Task: estimate the optB88-vdW//r2SCAN+rVV10 result for the reaction Mo(NtBu)2(NMe2)2 → Mo(NtBu)2(NMe2)* + NMe2* (Mo(NtBu)2(NMe2)2 = bis(tert-butylimido)bis(dimethylamido)molybdenum) at a full inhibitor layer of aniline (bound by aniline → C6H6N* + ½ H2; 2.7 per nm²), less one molecule per cell, on bare W(110) slab (1.48 nm² supercell) (remark: not checked against measurements).
Answer: ΔE$_{rxn}$ (separated reactants → adsorbed products) -1.32 eV

Q: What does transition-state theory on rev-vdW-DF2//r2SCAN+rVV10 give for Mo(CO)6 adsorbed on a full inhibitor layer of (dimethylamino)dimethyl(octyl)silane (bound by SiMe2(nOct)(NMe2) → SiC12H28N* + ½ H2; 1.1 per nm²), less one molecule per cell, on bare TiN(100) (1.78 nm² cell, gas at 10 Pa) (remark: not checked against measurements; its electronic state is in doubt; with estimated vibrations)?
A: The common logarithm of the fraction of sites occupied by the intact molecule at equilibrium at 250 °C, disregarding reactions is -2.5.

Q: What does optB88-vdW//r2SCAN+rVV10 give for the reaction O-H* + Mn(iPr-amd)2 → O-Mn(iPr-amd)* + HiPr-amd (Mn(iPr-amd)2 = bis(N,N'-diisopropylacetamidinato)manganese) at a full inhibitor layer of (dimethylamino)trimethylsilane (bound by SiMe3(NMe2) + H* → SiC3H9* + C2H7N; 0.7 per nm²) on methylated amorphous SiO$_{2}$ with 2.8 Si-CH$_{3}$/nm² and 1.4 OH/nm² (model of SiOCH) (1.45 nm² supercell) (remark: not checked against measurements; from a constrained structure, not a true saddle; one patch of a glass that a learned potential made; the slab may have a lower form)?
A: The transition-state level, with the zero of energy at the separated reactants is -1.11 eV and the activation barrier from the adsorbed state is 0.30 eV.

Task: estimate the rev-vdW-DF2//r2SCAN+rVV10 result for the reaction Mo(NMe2)4 → Mo(NMe2)3* + NMe2* (Mo(NMe2)4 = tetrakis(dimethylamido)molybdenum) on amorphous HfO2 with 6.7 OH per nm² (1.19 nm² cell) (remark: not checked against measurements; one patch of a glass that a learned potential made; other bonds change too).
Answer: reaction energy with the products still adsorbed and the surface annealed, referenced to the separated reactants 0.14 eV

Q: What does r2SCAN+rVV10 give for the reaction HfCl4 → HfCl3* + Cl* at a full inhibitor layer of (dimethylamino)dimethyl(3,3,3-trifluoropropyl)silane (bound by SiMe2(C2H4CF3)(NMe2) → SiC7H15NF3* + ½ H2; 1.9 per nm²), less one molecule per cell, on bare Ru(0001) slab (1.57 nm² supercell) (remark: an unconfirmed saddle; the inhibitors move aside, over an unknown barrier)?
A: The Bader charge of the reacting Hf atom at the transition state is 1.98 e and the Bader charge of the reacting Cl atom at the transition state is -0.52 e.

Task: estimate the transition-state theory on rev-vdW-DF2//r2SCAN+rVV10 result for the reaction [C4H9S]* + Si(OH)(OtBu)3 → OH* + [C4H9S]Si(OtBu)3 (Si(OH)(OtBu)3 = tris(tert-butoxy)(hydroxy)silane) at a full inhibitor layer of butanethiol (bound by BuSH → C4H9S* + ½ H2; 6.1 per nm²), less one molecule per cell, on bare Cu(111) slab (surface cell area 1.48 nm², p = 10 Pa) (remark: not checked against measurements; a surface atom is drawn up, over an unknown barrier; an inhibitor lifts off the surface, over an unknown barrier; from a constrained structure, not a true saddle; with estimated vibrations).
Answer: decadic logarithm of the rate coefficient in s⁻¹ for reaction out of the adsorbed state at 250 °C -21.2